Calculated properties

HSE06 run on RbAu (Pm-3m), (110) surface, ending in RbAu over RbAu, from the bulk band edges finished: VBM depth below vacuum = 3.0 eV